When ScCdRbSe₃ (Cmcm, #63) is calculated with PBEsol, the E_f is -1.23 eV atom⁻¹.